Compound	Space group	Functional	Result
Na₂ZnGeO₄	Pc	r²SCAN	m*_DOS,e 0.38 m₀; lightest principal electron mass 0.37 m₀; maximum directional electron effective mass 0.40 m₀; vertical energy gap from the conduction band edge to the next band up 3.55 eV; DOS effective mass md* for holes 11.02 m₀; hole effective mass in the lightest direction 5.45 m₀
BaAg₂MgV₂O₈	P3̄	r²SCAN	m*_DOS,e 13.40 m₀; lightest principal electron mass 8.22 m₀; maximum directional electron effective mass 10.01 m₀; vertical energy gap from the conduction band edge to the next band up 0.08 eV; DOS effective mass md* for holes 14.17 m₀; hole effective mass in the lightest direction 2.08 m₀
Si₂(CN₂)N₂	Aea2	r2SCAN+D4	m*_DOS,e 2.04 m₀; smallest splitting between the lowest and next conduction bands near the conduction band minimum 0.24 eV; lightest principal electron mass 0.64 m₀; maximum directional electron effective mass 7.38 m₀; vertical energy gap from the conduction band edge to the next band up 0.65 eV; DOS effective mass md* for holes 6.44 m₀
InBr	I4₁/amd	r2SCAN+rVV10	m*_DOS,e 0.69 m₀; lightest principal electron mass 0.25 m₀; maximum directional electron effective mass 0.35 m₀; vertical energy gap from the conduction band edge to the next band up 1.32 eV; DOS effective mass md* for holes 1.46 m₀; hole effective mass in the lightest direction 0.26 m₀